crystal & space group & system & theory & remark & result \\
\hline
beta-silicon nitride & - & pair made of Hf incorporated on the Si sublattice and Hf incorporated on the Si sublattice & PBE0 & some electrons of Hf_Si–Hf_Si(-3) may be the host's own; some electrons of Hf_Si(-2) may be the host's own & binding energy E_b (energy released on pairing) for (Hf_Si–Hf_Si)³⁻ from Hf_Si²⁻ + Hf_Si¹⁻ -0.04 eV \\
monoclinic P1 Ru1 Se1 & P2_1/c, #14 & Se vacancy & r2SCAN with HSE06 band edges & - & ZPL (h⁺ capture at q = 0) 0.47 eV; d_FC (hole capture, initial charge state 0) 0.17 eV; mean phonon energy ħω for hole capture at q = 0 27 meV; lower bound on the HR factor for hole capture at charge 0 6.4; crossing-point barrier for nonradiative multiphonon hole capture by the center in charge state 0 0.13 eV; photoluminescence peak energy for radiative recombination of a valence-band hole with the defect in charge state 0 0.29 eV \\
orthorhombic cesium selenocyanate & Pnma, #62 & (001) facet, Se termination above Cs & r2SCAN+rVV10 & - & outward displacement of the outermost Se atoms relative to the slab centre -0.01 Å \\
YAuS2 & R-3m & Y vacancy & r2SCAN+rVV10 with HSE06 band edges & further charges may be stable & emission linewidth at 300 K for electron capture by the -2 charge state 0.39 eV \\
orthorhombic YF3 & Pnma & F vacancy, site 8d at 0.17 0.56 0.88 & r2SCAN with HSE06 band edges & further charges may be stable & free-to-bound emission linewidth at 300 K (hole capture in charge state 0) 0.79 eV \\
TbIrSi & Pnma & (100) surface, ending in 2 Tb over Ir & r²SCAN & - & work function Φ 3.13 eV \\
orthorhombic neodymium orthoferrite & Pnma, #62 & (001) facet, 2 O termination above O & r2SCAN+U & 4f moments left out & atom-projected moment m of the Fe atoms closest to the surface 3.78 Bohr magnetons \\
zinc-blende ZnTe & - & Zn vacancy & r2SCAN+rVV10 with HSE06 band edges & further charges may be stable & unpaired-spin count for q = -1 1; unpaired-spin count for q = -2 0.00 \\
trigonal yttrium scandium nitride YSc2N3 & P-3m1, #164 & electron self-trapping & r²SCAN & no self-trapped carrier was found & polaron self-trapping energy 0.00 eV \\
monoclinic Ge1 S1 Se1 & P2_1/c, #14 & antisite S on the Ge sublattice, in the growth that favours it most & r2SCAN+rVV10 with HSE06 band edges & further charges may be stable & formation energy (charge +2, Fermi level at VBM) 0.54 eV; formation energy (charge +1, Fermi level at VBM) 1.29 eV; formation energy (charge 0, Fermi level at VBM) 2.05 eV \\
monoclinic Ag2 Cd1 S2 Se2 Si1 & C2, #5 & Ni incorporated on the Cd sublattice & HSE & - & acceptor ionization energy (1-/0) 1.19 eV; E_CBM - E(1-/0) 0.53 eV \\
cubic barium aluminum niobate & Fm-3m, #225 & Tm incorporated on the Ba sublattice & r2SCAN with HSE06 band edges & further charges may be stable & number of unpaired electrons outside 4f shells in charge state +1 0.00; number of unpaired electrons outside 4f shells in charge state 0 1 \\
orthorhombic cesium copper tribromide & C222_1, #20 & (001) facet, a half-occupied layer of CsBr termination above Br, from the bulk band edges & r2SCAN+rVV10 & - & electron affinity 5.61 eV \\
rhombohedral iron rhodium germanide FeRh4Ge2 & R-3m, #166 & (01-12) facet, a half-occupied layer of Fe termination above 2 Rh & r²SCAN & - & outward displacement of the outermost Fe atoms relative to the slab centre -0.08 Å \\
Cs3(B12H12)Cl & R-3m & (10-11) surface, ending in half a plane of Cs2Cl over H, from the bulk band edges & HSE & - & IP 6.26 eV \\
Mg3HgS4 & P-43m & F on S's site, in the growth that favours it most & r2SCAN with HSE06 band edges & - & defect formation energy with E_F halfway between the VBM and CBM 1.24 eV \\